Relaxed structures from a DFT study of these cases:
- an O vacancy with added NH near the interface of amorphous Al2O3 on amorphous InGaZnO4
- an O vacancy near the interface of amorphous Al2O3 on amorphous InGaZnO4

They can include metastable forms and reference structures, such as a clean host or a free molecule. Learned potentials proposed many of the starting structures, and made any amorphous part.

A periodic cell (Al52Ga20HIn20NO157Zn20, charge +6), relaxed in HSE06:
271
Lattice="11 0 0 0 11 0 0 0 25.6374" pbc="T T T"
Ga 8.613 3.508 0.024
O 10.131 5.442 0.094
O 10.297 8.924 0.25
O 1.695 7.359 0.328
O 7.613 9.614 0.467
In 2.854 3.899 0.602
Zn 3.411 0.498 0.751
Zn 6.32 10.848 0.799
In 4.203 7.523 0.946
O 6.396 7.306 0.975
O 5.769 3.032 1.266
Ga 5.896 4.998 1.27
O 4.102 5.417 1.298
Zn 1.534 9.063 1.313
O 3.363 9.533 1.281
O 10.803 0.906 1.351
In 0.403 6.198 1.484
O 2.848 2.128 1.681
Zn 10.838 2.9 1.756
O 8.945 3.67 1.837
O 1.114 4.335 2.104
O 5.111 0.249 2.196
In 7.9 8.444 2.163
O 9.509 7.024 2.549
Ga 5.804 1.881 2.65
Ga 10.468 10.972 2.886
O 6.523 5.383 3
O 0.67 9.471 3.025
Zn 8.563 5.3 3.094
O 4.404 7.63 3.054
O 7.429 1.337 3.236
O 9.152 9.703 3.249
O 1.073 6.696 3.408
In 4.234 9.74 3.394
Ga 2.861 1.903 3.511
Zn 8.791 2.571 3.602
O 6.476 9.148 3.714
Ga 10.58 8.03 3.785
O 4.648 2.49 3.949
O 2.818 0.171 4.013
Ga 1.448 4.762 3.952
O 10.238 1.301 4.124
Zn 5.082 4.495 4.154
Zn 2.922 7.024 4.182
O 1.655 2.924 4.401
In 6.057 7.177 4.414
O 9.379 4.164 4.494
O 3.277 5.116 4.483
In 7.702 10.715 4.523
Zn 1.579 9.963 4.947
O 7.939 6.812 5.149
O 3.085 8.722 5.063
O 6.354 3.841 5.482
Zn 10.966 2.662 5.556
O 10.709 8.129 5.564
Ga 5.53 2.218 5.715
O 0.898 4.981 5.747
O 6.391 0.643 5.867
In 8.291 4.896 6.069
O 8.803 10.136 6.115
O 5.06 6.742 6.171
In 2.646 3.994 6.392
O 3.921 2.232 6.58
Zn 0.334 6.567 6.624
O 0.97 10.635 6.706
In 8.758 8.151 6.76
O 9.577 2.418 7.045
In 3.901 8.246 6.976
Zn 2.606 0.837 7.131
O 1.298 2.517 7.141
In 9.937 0.34 7.335
O 4.157 10.326 7.332
O 9.512 6.232 7.379
Zn 5.599 5.439 7.59
O 1.829 7.608 7.555
O 6.962 8.716 7.815
In 6.395 10.761 7.788
O 3.94 4.455 7.921
O 7.371 4.521 7.869
Ga 0.928 9.189 7.884
O 10.185 8.941 8.432
O 5.966 1.902 8.496
In 7.967 2.585 8.542
Ga 4.279 2.707 8.538
O 8.279 0.385 8.628
In 0.187 3.064 8.806
Zn 8.577 5.582 9.048
O 3.222 1.165 9.092
O 4.175 8.296 9.085
Ga 3.841 10.199 9.22
O 10.821 0.994 9.334
O 5.861 6.092 9.444
O 1.946 9.731 9.361
O 9.402 3.834 9.587
Zn 2.253 7.571 9.595
In 6.255 8.146 9.695
O 5.598 10.449 9.88
O 1.632 3.916 9.979
Zn 1.546 0.488 10.061
Ga 9.976 8.021 10.078
O 8.316 7.147 10.203
O 4.475 3.402 10.357
O 0.456 7.007 10.38
Zn 5.913 1.405 10.52
Ga 4.658 5.267 10.536
In 9.246 0.316 10.598
O 7.819 1.851 10.708
O 3.154 6.417 10.836
Ga 2.799 3.005 11.151
O 9.709 9.437 11.289
O 2.002 1.437 11.624
In 1.226 5.412 11.571
In 9.018 3.197 11.668
O 3.353 9.4 11.851
Zn 7.428 6.456 11.965
Ga 4.154 7.556 12.04
O 5.862 8.489 11.985
O 10.832 3.867 12.155
O 5.335 5.975 12.159
O 5.141 1.28 12.266
Zn 4.98 10.38 12.336
O 10.015 1.171 12.525
O 2.801 4.229 12.481
O 7.972 4.731 12.466
Ga 0.833 1.347 13.005
Ga 9.755 8.927 13.069
O 8.239 7.814 13.268
Ga 2.228 9.207 13.312
O 0.505 8.326 13.397
Zn 4.238 4.891 13.499
O 3.158 7.455 13.562
Ga 5.882 2.087 13.689
O 0.714 5.628 13.694
O 7.749 2.311 13.805
Ga 6.625 8.517 13.795
Al 10.922 4.11 13.894
O 1.396 10.833 13.88
O 5.778 3.873 14.082
Al 7.63 4.172 14.096
O 6.199 10.263 14.083
O 0.816 2.643 14.293
O 9.445 10.033 14.502
Al 0.66 7.047 14.628
In 9.202 1.114 14.721
O 9.391 4.074 14.815
O 7.351 5.645 15.118
O 3.005 9.341 15.147
O 5.658 7.709 15.271
O 5.255 1.523 15.382
O 4.034 5.804 15.371
Al 3.545 7.618 15.353
O 10.167 7.32 15.517
Al 1.799 10.53 15.606
Al 6.115 0.011 15.674
O 2.95 3.497 15.815
O 1.902 6.875 15.831
Al 5.717 5.817 15.861
Al 9.765 9.049 15.943
Al 1.28 2.605 16.043
Al 8.631 6.56 15.966
Al 2.445 5.17 16.126
O 7.772 0.383 16.214
O 2.096 1.073 16.297
O 10.382 1.984 16.342
O 8.158 8.305 16.342
Al 4.511 2.86 16.356
O 0.595 4.382 16.366
O 0.355 9.751 16.39
Al 9.681 3.662 16.599
O 5.606 4.219 16.807
Al 6.48 8.301 16.918
O 5.496 9.849 16.855
O 7.976 2.972 17.134
O 8.896 5.295 17.218
O 6.563 6.482 17.402
O 3.884 7.737 17.402
Al 7.179 4.49 17.548
Al 7.894 1.321 17.693
Al 4.114 9.403 17.839
O 2.656 10.254 17.771
O 4.17 2.007 17.863
O 2.445 5.299 17.945
Al 2.534 1.14 18.101
O 1.433 2.669 18.069
Al 0.9 9.664 18.086
Al 0.89 4.425 18.211
Al 2.651 6.957 18.434
O 10.178 3.598 18.461
O 6.458 0.759 18.61
O 1.255 8 18.584
Al 10.846 1.926 18.734
O 6.74 8.603 18.71
O 10.148 9.201 18.67
O 0.818 0.317 18.827
O 9.256 0.974 18.778
Al 7.166 6.882 19.11
Al 9.299 5.095 19.184
O 0.084 5.753 19.205
O 7.394 4.825 19.284
Al 10.618 7.558 19.307
Al 5.001 1.663 19.378
O 8.905 6.905 19.391
Al 6.406 10.203 19.548
O 4.629 9.481 19.649
Al 9.443 10.457 19.664
O 3.32 1.008 19.911
O 3.264 6.921 20.143
O 5.85 6.475 20.264
O 0.523 2.08 20.444
O 5.803 2.947 20.386
O 7.919 10.154 20.466
Al 1.071 0.349 20.65
Al 4.852 7.905 20.637
Al 6.121 4.738 20.73
O 5.608 0.43 20.885
O 9.582 4.704 20.925
O 2.178 9.882 20.866
Al 3.836 10.638 20.976
O 10.475 10.592 21.033
O 1.548 4.644 21.14
O 0.127 7.492 21.084
Al 0.047 5.646 21.275
Al 2.946 5.683 21.388
Al 6.489 1.851 21.651
Al 1.119 2.998 21.775
O 6.207 8.555 21.822
O 4.388 4.776 21.854
Al 2.032 8.406 21.873
O 3.877 8.424 22.09
Al 7.647 9.499 22.067
O 8.216 2.1 22.185
O 7.169 4.634 22.158
Al 8.962 3.757 22.251
O 1.079 0.633 22.475
O 2.178 6.714 22.636
O 2.66 2.609 22.659
O 9.2 9.028 22.737
O 3.872 0.034 22.833
O 10.778 3.43 22.804
Al 10.482 7.795 22.81
Al 10.73 10.424 22.761
Al 4.194 3.411 22.982
O 5.617 2.328 23.104
O 10.652 6.068 23.083
O 0.793 8.982 23.102
O 7.115 10.928 23.126
Al 5.097 7.919 23.331
Al 2.478 0.979 23.389
Al 8.334 1.113 23.695
Al 5.391 10.874 23.744
Al 7.244 5.334 23.765
O 6.626 6.973 23.872
O 8.828 4.427 23.956
O 9.947 0.445 24.064
Al 10.837 4.557 24.225
Al 2.287 6.546 24.41
O 5.587 9.23 24.44
O 3.96 7.103 24.527
O 4.251 3.518 24.732
O 1.616 4.922 24.781
O 1.834 0.867 25.012
O 7.634 2.007 25.049
N 9.927 8.196 25.008
Al 5.809 2.616 25.091
O 5.156 0.852 25.206
O 8.81 7.586 25.216
Al 6.959 8.21 25.172
Al 0.09 1.215 25.266
O 10.574 2.936 25.346
O 6.796 4.54 25.31
H 9.485 6.111 25.465

A periodic cell (Al52Ga20HIn20NO157Zn20, charge +6), relaxed in HSE06:
271
Lattice="11 0 0 0 11 0 0 0 25.6374" pbc="T T T"
O 0.964 7.568 0.214
O 9.76 5.29 0.327
O 10.212 9.563 0.437
In 2.904 3.893 0.549
Zn 3.516 0.378 0.737
O 6.356 7.591 0.833
In 4.178 7.542 0.993
O 5.782 2.95 1.13
Ga 5.922 4.866 1.202
O 4.17 5.416 1.237
Zn 1.257 9.128 1.274
O 0.007 0.884 1.363
Zn 7.912 1.254 1.41
In 0.407 6.029 1.358
O 3.115 9.437 1.374
O 3.028 2.165 1.728
Zn 10.918 2.829 1.712
O 8.954 2.946 1.696
In 7.604 8.655 2.089
O 5.016 0.122 2.245
O 1.105 4.262 2.16
O 8.457 10.553 2.324
Ga 5.352 1.857 2.533
O 9.209 7.364 2.636
Ga 10.243 0.006 2.789
O 6.428 5.408 2.921
O 4.315 7.619 3.1
O 0.279 9.477 3.079
O 7.095 1.693 3.243
Zn 8.314 5.781 3.418
O 0.934 6.624 3.352
In 3.968 9.765 3.375
Ga 2.634 1.935 3.542
Zn 8.69 2.728 3.737
O 6.387 9.133 3.735
Ga 10.563 7.874 3.82
O 2.527 0.196 3.981
O 4.429 2.553 3.977
Ga 1.349 4.73 3.985
Zn 5.002 4.539 4.077
O 9.82 1.097 4.213
Zn 2.813 7.005 4.202
O 9.3 4.414 4.343
In 7.393 10.892 4.295
O 1.366 2.896 4.435
O 3.164 5.106 4.513
In 5.897 7.255 4.519
O 2.866 8.736 5.019
Zn 1.355 9.985 4.965
O 7.757 6.73 5.192
O 6.219 3.925 5.479
O 10.622 8.107 5.584
O 8.646 9.975 5.63
Ga 5.382 2.303 5.686
O 6.274 0.737 5.813
O 0.857 5.049 5.821
Zn 10.951 3.208 5.909
In 8.22 4.786 6.119
O 4.864 6.815 6.227
In 9.713 0.562 6.418
In 2.648 4.12 6.541
O 3.814 2.312 6.636
O 9.233 2.652 6.579
In 8.668 8.171 6.743
O 0.747 10.766 6.678
Zn 0.255 6.634 6.77
In 3.693 8.342 6.982
Zn 2.427 0.992 7.241
O 4.034 10.405 7.267
O 1.208 2.723 7.364
O 9.418 6.246 7.374
Zn 5.569 5.538 7.622
O 1.661 7.785 7.594
In 6.332 10.812 7.694
O 6.964 8.793 7.82
O 7.289 4.518 7.921
O 3.97 4.497 8.025
Ga 0.746 9.389 7.975
O 8.42 0.471 8.111
O 5.992 1.894 8.504
In 8.004 2.579 8.493
O 10.039 9.003 8.549
Ga 4.324 2.738 8.639
O 3.23 1.2 9.135
Zn 8.543 5.534 9.09
O 4.116 8.389 9.059
Ga 3.829 10.285 9.173
In 0.314 3.088 9.261
O 5.839 6.196 9.436
O 1.898 9.812 9.371
O 10.96 1.067 9.536
O 9.396 3.773 9.535
Zn 2.242 7.691 9.662
In 6.223 8.219 9.729
O 5.646 10.46 9.752
In 9.302 10.992 10.01
O 1.886 3.971 10.107
Ga 9.976 7.922 10.146
O 8.319 7.095 10.225
Zn 1.619 0.468 10.303
O 4.6 3.439 10.423
O 0.494 6.959 10.356
O 7.999 1.555 10.546
Zn 6.055 1.291 10.554
Ga 4.702 5.316 10.567
O 3.209 6.491 10.848
Ga 2.99 3.015 11.34
O 9.763 9.422 11.259
In 1.333 5.434 11.629
O 2.155 1.466 11.782
In 9.052 2.845 11.809
O 3.337 9.444 11.889
O 10.87 3.783 12.045
Zn 7.537 6.344 12.006
O 5.86 8.582 11.954
Ga 4.209 7.604 12.057
O 5.441 6.025 12.158
O 5.191 1.299 12.254
O 8.064 4.573 12.401
Zn 4.924 10.415 12.498
O 2.936 4.319 12.572
O 10.119 1.181 12.783
Ga 0.93 1.338 13.141
Ga 9.793 8.965 13.069
O 8.274 7.825 13.188
O 0.539 8.307 13.396
Ga 2.251 9.185 13.381
Zn 4.383 4.979 13.563
O 0.63 5.624 13.622
O 3.234 7.429 13.57
Ga 5.928 2.088 13.712
O 7.795 2.247 13.751
Al 10.939 4.052 13.809
Ga 6.681 8.513 13.781
O 1.473 10.812 13.975
O 5.875 3.873 14.087
Al 7.72 4.143 14.083
O 6.218 10.258 14.088
O 0.992 2.737 14.294
O 9.473 9.98 14.54
Al 0.674 7.003 14.625
In 9.274 1.083 14.785
O 9.454 3.974 14.801
O 7.446 5.649 15.069
O 3.084 9.308 15.155
O 5.755 7.696 15.26
O 5.315 1.514 15.397
O 4.147 5.788 15.415
Al 3.628 7.589 15.374
O 10.209 7.274 15.536
Al 1.91 10.503 15.708
Al 6.171 10.995 15.694
O 1.966 6.811 15.77
O 3.055 3.476 15.854
Al 5.839 5.785 15.9
Al 8.673 6.532 16.03
Al 9.836 9.005 15.972
Al 1.355 2.614 16.056
Al 2.527 5.134 16.142
O 7.823 0.35 16.232
O 2.171 1.089 16.32
O 10.5 1.967 16.338
Al 4.593 2.837 16.418
O 0.679 4.338 16.409
O 8.23 8.286 16.378
O 0.419 9.719 16.412
Al 9.783 3.625 16.637
O 5.73 4.18 16.839
O 5.543 9.824 16.841
Al 6.548 8.298 16.932
O 8.071 2.879 17.174
O 8.931 5.217 17.213
O 3.949 7.728 17.339
O 6.668 6.47 17.416
Al 7.298 4.388 17.623
O 2.7 10.243 17.699
Al 7.94 1.237 17.75
Al 4.163 9.386 17.828
O 4.245 1.97 17.915
O 2.569 5.271 17.93
Al 2.589 1.126 18.13
Al 0.955 9.629 18.11
O 1.511 2.64 18.154
Al 1 4.416 18.261
Al 2.737 6.935 18.389
O 10.248 3.551 18.543
O 1.394 8.013 18.616
O 6.507 0.661 18.657
O 6.803 8.589 18.717
O 10.232 9.126 18.685
O 9.363 0.923 18.76
Al 10.924 1.9 18.796
O 0.887 0.27 18.881
O 0.084 5.802 18.851
Al 7.26 6.89 19.139
Al 9.455 5.114 19.245
Al 10.741 7.473 19.331
Al 5.074 1.574 19.417
O 7.52 4.744 19.354
O 8.97 6.889 19.475
O 4.6 9.435 19.623
Al 9.552 10.415 19.647
Al 6.439 10.081 19.696
O 3.324 0.931 19.934
O 3.425 6.866 20.037
O 5.96 6.446 20.286
O 5.89 2.886 20.419
O 8.031 10.309 20.467
O 0.546 1.995 20.559
Al 4.915 7.858 20.645
Al 1.127 0.269 20.713
O 1.726 4.595 20.723
Al 6.174 4.708 20.714
O 5.598 0.402 20.896
O 2.18 9.761 20.933
O 0.363 7.294 21.038
Al 3.839 10.536 20.965
O 9.816 4.8 21.052
O 10.555 10.48 21.051
Al 3.069 5.62 21.205
O 6.271 8.801 21.442
Al 1.393 3.068 21.595
Al 6.538 1.743 21.664
Al 0.366 5.575 21.735
O 4.474 4.714 21.755
Al 1.794 8.206 21.774
Al 7.675 9.602 22.007
Al 8.82 3.839 22.105
O 3.83 8.181 22.081
O 8.279 2.115 22.158
O 7.239 4.697 22.162
O 2.826 2.486 22.539
O 2.12 6.403 22.548
O 1.145 0.448 22.573
O 0.457 3.938 22.771
O 9.157 9.142 22.804
Al 10.758 10.277 22.774
O 3.933 10.885 22.818
Al 4.289 3.395 22.909
O 5.728 2.355 23.119
O 7.118 10.989 23.114
O 0.633 8.727 23.247
Al 2.585 0.895 23.368
Al 9.977 7.765 23.547
O 10.884 6.247 23.599
Al 4.6 7.728 23.557
Al 8.402 1.127 23.664
Al 7.352 5.484 23.747
O 9.036 4.226 23.837
Al 5.42 10.714 23.78
O 5.935 6.604 23.857
O 10.003 0.457 24.073
O 8.378 6.946 24.148
Al 10.892 4.479 24.325
Al 1.677 6.742 24.331
O 5.646 9.037 24.27
O 4.273 3.511 24.673
O 3.348 7.363 24.728
Al 6.92 7.852 24.783
O 1.978 0.869 25.024
Al 5.704 2.389 24.999
O 5.065 0.74 25.148
O 7.673 1.912 25.115
Al 0.239 1.191 25.22
O 1.482 5.077 25.169
O 10.773 2.906 25.287
N 9.513 8.93 25.343
O 7.068 4.688 25.386
H 9.261 5.994 25.501
O 8.251 9.106 25.534
Ga 8.637 3.604 25.618

A periodic cell (Al52Ga20HIn20NO157Zn20, charge +5, net moment 1 μB), relaxed in HSE06:
271
Lattice="11 0 0 0 11 0 0 0 25.6374" pbc="T T T"
O 1.091 7.361 0.037
Ga 8.604 3.657 0.051
O 9.866 5.328 0.261
O 10.486 9.58 0.39
In 2.869 3.986 0.555
Zn 3.519 0.405 0.74
O 6.401 7.548 0.823
In 4.235 7.589 0.976
O 5.76 2.978 1.186
Ga 5.905 4.912 1.234
O 3.049 9.427 1.164
O 4.158 5.464 1.294
Zn 8.032 1.249 1.419
O 10.977 1.005 1.494
In 0.178 6.364 1.504
O 2.888 2.189 1.629
Zn 10.955 2.972 1.726
O 8.948 3.035 1.753
O 1.086 4.52 2.042
In 7.815 8.634 1.954
O 4.891 0.118 2.3
O 8.549 10.582 2.331
Ga 5.388 1.823 2.546
O 9.392 7.271 2.654
Ga 10.298 0.038 2.879
O 6.429 5.461 2.967
O 4.284 7.746 3.094
O 7.102 1.632 3.232
In 3.66 9.787 3.253
Ga 2.589 1.991 3.448
Zn 8.335 5.78 3.502
O 0.966 6.726 3.46
O 0.197 9.583 3.478
O 6.662 9.006 3.621
Zn 8.646 2.722 3.752
O 4.393 2.568 3.926
Ga 1.361 4.826 3.913
O 2.452 0.296 4.016
Ga 10.593 7.939 3.993
Zn 5.014 4.537 4.093
O 1.263 2.976 4.237
Zn 2.847 7.043 4.24
O 9.777 1.146 4.31
In 7.421 10.818 4.273
O 9.298 4.377 4.417
In 5.922 7.288 4.444
O 3.176 5.122 4.503
O 2.794 8.786 5.045
Zn 1.306 10.087 5.037
O 7.737 6.679 5.248
O 6.232 3.847 5.457
Ga 5.346 2.246 5.635
O 8.608 9.971 5.714
O 6.231 0.676 5.765
Zn 10.893 3.224 5.76
O 0.858 5.056 5.792
O 10.515 8.011 5.763
In 8.192 4.744 6.184
O 4.862 6.855 6.17
In 9.672 0.582 6.451
In 2.625 4.123 6.497
O 3.792 2.309 6.608
O 9.248 2.688 6.694
In 8.616 8.128 6.785
O 0.709 10.779 6.76
Zn 0.218 6.551 6.858
In 3.667 8.355 6.964
Zn 2.399 0.993 7.226
O 1.167 2.711 7.255
O 4.011 10.414 7.278
O 9.376 6.183 7.469
Zn 5.524 5.576 7.603
O 1.639 7.76 7.629
In 6.296 10.797 7.674
O 6.926 8.779 7.849
O 3.939 4.503 7.988
O 7.208 4.496 7.964
Ga 0.704 9.355 7.994
O 8.36 0.467 8.13
O 5.951 1.868 8.508
In 7.957 2.567 8.53
Ga 4.301 2.742 8.601
O 10.001 9.013 8.613
O 4.083 8.386 9.046
O 3.185 1.218 9.118
In 0.252 3.092 9.124
Zn 8.466 5.513 9.142
Ga 3.787 10.284 9.177
O 5.797 6.205 9.429
O 1.866 9.813 9.387
O 10.899 1.091 9.525
O 9.353 3.759 9.59
Zn 2.221 7.682 9.662
In 6.18 8.224 9.745
O 5.6 10.45 9.763
In 9.268 10.964 9.998
O 1.799 3.96 10.061
Ga 9.937 7.913 10.184
Zn 1.563 0.496 10.264
O 8.276 7.092 10.264
O 4.551 3.441 10.39
O 0.462 6.96 10.379
Zn 6.024 1.273 10.55
O 7.972 1.531 10.573
Ga 4.67 5.311 10.558
O 3.181 6.483 10.848
Ga 2.926 3.017 11.276
O 9.733 9.422 11.293
In 1.283 5.418 11.619
O 2.133 1.459 11.758
In 9.065 2.844 11.787
O 3.338 9.423 11.887
Zn 7.513 6.337 12.029
O 5.851 8.563 11.971
O 10.864 3.789 12.083
Ga 4.191 7.586 12.062
O 5.416 6.007 12.153
O 5.181 1.287 12.26
O 8.055 4.562 12.398
O 2.908 4.308 12.53
Zn 4.92 10.403 12.495
O 10.12 1.186 12.8
Ga 0.933 1.341 13.136
Ga 9.786 8.967 13.096
O 8.275 7.813 13.22
O 0.536 8.31 13.411
Ga 2.25 9.179 13.376
Zn 4.35 4.944 13.549
O 0.633 5.627 13.642
O 3.219 7.416 13.576
Ga 5.921 2.079 13.712
O 7.785 2.239 13.763
Al 10.949 4.051 13.837
Ga 6.679 8.512 13.789
O 1.5 10.818 13.964
O 5.864 3.868 14.078
Al 7.716 4.125 14.076
O 6.226 10.258 14.089
O 1.006 2.731 14.303
Al 0.685 7.008 14.639
O 9.481 9.982 14.569
In 9.275 1.085 14.79
O 9.45 3.951 14.805
O 7.454 5.636 15.062
O 3.112 9.309 15.14
O 5.754 7.684 15.258
O 5.315 1.508 15.403
O 4.149 5.784 15.404
Al 3.639 7.589 15.374
O 10.226 7.278 15.566
Al 1.947 10.51 15.693
Al 6.179 10.992 15.697
O 1.979 6.819 15.782
O 3.069 3.481 15.858
Al 5.843 5.777 15.88
Al 8.675 6.537 16.022
Al 9.853 9.01 16.006
Al 1.377 2.611 16.06
Al 2.544 5.141 16.143
O 7.826 0.361 16.239
O 2.207 1.091 16.315
O 10.517 1.967 16.349
Al 4.601 2.829 16.429
O 0.686 4.357 16.379
O 8.23 8.287 16.366
O 0.459 9.72 16.384
Al 9.767 3.612 16.629
O 5.734 4.177 16.826
O 5.558 9.812 16.832
Al 6.556 8.287 16.936
O 8.067 2.883 17.183
O 8.954 5.22 17.2
O 6.682 6.454 17.401
O 3.97 7.718 17.355
Al 7.298 4.405 17.611
O 2.736 10.239 17.688
Al 7.933 1.237 17.766
Al 4.196 9.381 17.845
O 4.265 1.972 17.934
O 2.562 5.267 17.94
Al 2.615 1.123 18.134
O 1.528 2.654 18.111
Al 0.993 9.635 18.078
Al 0.979 4.417 18.206
Al 2.764 6.927 18.417
O 10.262 3.563 18.513
O 1.407 8.006 18.575
O 10.245 9.149 18.618
O 6.515 0.638 18.674
O 9.382 0.93 18.739
O 6.81 8.569 18.714
O 0.92 0.274 18.84
Al 10.943 1.9 18.752
O 0.144 5.779 18.971
Al 7.272 6.868 19.141
Al 9.451 5.117 19.232
O 7.536 4.774 19.33
Al 10.76 7.507 19.293
Al 5.093 1.557 19.446
O 9.003 6.909 19.396
O 4.621 9.429 19.625
Al 9.575 10.422 19.628
Al 6.468 10.052 19.741
O 3.347 0.915 19.952
O 3.439 6.833 20.069
O 5.984 6.422 20.308
O 5.925 2.878 20.421
O 0.593 2.007 20.482
O 8.073 10.335 20.471
Al 4.958 7.853 20.642
Al 1.162 0.283 20.681
Al 6.243 4.684 20.76
O 5.615 0.398 20.931
O 2.206 9.783 20.939
O 9.766 4.863 21.019
O 0.384 7.428 21.01
Al 3.876 10.512 21.012
O 10.598 10.468 21.013
O 1.625 4.614 21.075
Al 3.066 5.613 21.277
O 6.359 8.802 21.368
Al 0.233 5.729 21.578
Al 6.56 1.764 21.7
Al 1.226 2.987 21.744
O 4.46 4.674 21.792
Al 1.825 8.271 21.822
Al 7.732 9.604 22.016
O 3.951 8.323 22.07
O 8.295 2.092 22.202
Al 9.049 3.759 22.206
O 7.33 4.634 22.164
O 1.115 0.51 22.521
O 2.252 6.592 22.537
O 2.715 2.518 22.715
O 10.906 3.476 22.76
O 9.219 9.096 22.766
Al 10.731 10.306 22.761
O 3.923 10.916 22.872
Al 4.249 3.38 22.975
O 5.697 2.333 23.144
O 7.132 10.979 23.131
O 0.713 8.831 23.317
Al 2.524 0.852 23.41
O 10.909 6.155 23.393
Al 4.698 7.753 23.535
Al 10.041 7.761 23.646
Al 8.393 1.127 23.709
Al 7.413 5.459 23.735
O 6.044 6.647 23.785
Al 5.439 10.74 23.817
O 8.952 4.256 23.94
O 9.982 0.452 24.076
O 8.458 6.905 24.174
Al 10.872 4.385 24.301
Al 1.838 6.524 24.277
O 5.709 9.058 24.289
O 4.31 3.548 24.728
O 3.459 7.308 24.697
O 1.595 4.832 24.794
Al 7.031 7.869 24.798
O 1.835 0.513 25.038
Al 5.715 2.421 25.049
O 5.068 0.765 25.19
O 7.668 1.923 25.166
Al 0.137 1.106 25.338
O 10.774 2.857 25.344
N 9.727 8.8 25.341
O 7.038 4.72 25.432
H 9.327 5.981 25.387
O 8.387 9.063 25.561
Zn 1.48 9.27 25.623
